We ran TM on a (110)-oriented surface of WRu$_2$Ga (P4/mmm) (6.3 Å thick layer) and found that its WF is 4.84 eV.
When the (010) surface of FePd6Au5 (Cmmm) (11.9 Å film) is calculated with HSE06, the WF is 5.14 eV.
We ran HSE06 on a (100)-oriented surface of VNi$_5$ (Cmmm) (3.5 Å thick layer) and found that its WF is 4.77 eV.
We ran r²SCAN on the (110) surface of YZn4Ga2 (Cmmm) (7.7 Å film) and found that its WF is 4.41 eV.
We ran r²SCAN on a (110)-oriented surface of LuFeNO (P4/mmm) (9.2 Å thick layer) and found that its WF is 2.68 eV.
We ran HSE06 on a (010)-oriented surface of BaPd$_2$Al$_5$ (Immm) (11.0 Å thick layer) and found that its WF is 3.41 eV.
When a (001)-oriented surface of Ti$_5$WRu$_6$ (Immm) (19.4 Å thick layer) is calculated with r²SCAN+SOC, the WF is 4.55 eV.
When a 2D sheet of WSeTe is calculated with HISS, the WF is 4.82 eV.
When a (100)-oriented surface of CaAu$_2$Al (Pnma) (11.2 Å thick layer) is calculated with GGA-PBEsol, the WF is 4.36 eV.
We ran BLYP on the (010) surface of Sc2MnFeCGe2 (Cm) (5.5 Å film) and found that its WF is 3.44 eV.
We ran HISS on a (0001)-oriented surface of Ni$_3$AuBi$_8$ (R$\bar{3}$) (3.7 Å thick layer) and found that its WF is 3.99 eV.
When the (11-20) surface of InAu2Sb (P-6m2) (4.3 Å film) is calculated with sX-LDA, the WF is 4.58 eV.
We ran mBEEF on a (001)-oriented surface of RuRh$_4$ (I4/m) (7.5 Å thick layer) and found that its WF is 5.14 eV.
When a (110)-oriented surface of MnCu$_2$Ga (Fm$\bar{3}$m) (8.3 Å thick layer) is calculated with BEEF-vdW, the WF is 4.64 eV.
We ran GGA-PBEsol on a (10$\bar{1}$0)-oriented surface of Y$_3$PdZn$_3$Si$_2$ (P$\bar{6}$2m) (17.6 Å thick layer) and found that its WF is 3.05 eV.
We ran GGA-PBEsol on a (010)-oriented surface of Sn$_5$Se$_4$ (P2$_1$/c) (8.5 Å thick layer) and found that its WF is 4.51 eV.
We ran GGA-PBEsol on a neutral Se vacancy (V$_\text{Se}$) (site 1 of 2) in a sheet of Zr$_3$Se$_4$Te$_2$ (27-atom simulation cell) and found that its WF is 4.83 eV.
We ran r²SCAN on a (010)-oriented surface of Zr$_2$Ta$_3$Ge$_4$ (P2$_1$/c) (3.5 Å thick layer) and found that its WF is 4.11 eV.
We ran rev-vdW-DF2 on the (100) surface of Pd6ZnSi (I4/mmm) (8.1 Å film) and found that its WF is 4.96 eV.
When a (100)-oriented surface of CaNiSi$_3$ (I4mm) (4.0 Å thick layer) is calculated with r²SCAN, the WF is 4.17 eV.
We ran GGA-PBEsol on a film with its surfaces parallel to the (110) planes of CrAl (approx. thickness 11 Å, In instead of the outermost Al) (remark: doubtful) and found that its WF is 4.40 eV.
When a (11$\bar{2}$0)-oriented surface of FeCo$_3$Ni$_2$ (P3m1) (6.1 Å thick layer) is calculated with r²SCAN, the WF is 4.28 eV.
We ran SCAN+rVV10 on a sheet of SnGeSb4Te8 (Pm) (2 layers) (remark: doubtful) and found that its WF is 5.30 eV.
When a (100)-oriented surface of SrNiSiN (P4/nmm) (3.7 Å thick layer) is calculated with GGA-PBEsol, the WF is 2.79 eV.
When a (100) film of Sc2Zn2Sn (about 10 Å thick (on the ordered crystal's own axes), with Y for the outermost Sc) is calculated with GGA-PBEsol, the WF is 3.29 eV.
We ran GGA-PBEsol on a (10$\bar{1}$0)-oriented surface of CrRu$_2$ (P6$_3$/mmc) (14.2 Å thick layer) and found that its WF is 4.32 eV.
When the (10-10) surface of Ti5V7 (P-3m1) (8.6 Å film) is calculated with HSE12s, the WF is 4.00 eV.
We ran N12 on a (010)-oriented surface of PdAgS$_4$ (P2/c) (11.6 Å thick layer) and found that its WF is 5.00 eV.
When a film with its surfaces parallel to the (001) planes of TaMoB (film thickness ~8 Å, plane indexed on the ordered lattice) is calculated with r²SCAN, the WF is 3.83 eV.
When a film with its surfaces parallel to the (001) planes of LaZn$_2$In (~8 Å thick, indexed on the ordered crystal's axes, outermost In replaced by Cd) is calculated with r²SCAN, the WF is 3.59 eV.
We ran MS-B86bl on a (001)-oriented surface of Ti$_4$In$_2$C (I4$_1$/amd) (6.4 Å thick layer) and found that its WF is 3.75 eV.
When a (100)-oriented surface of CaBe2Ge2-type CeNi$_2$As$_2$ (4.2 Å thick layer) is calculated with r²SCAN, the WF is 4.17 eV.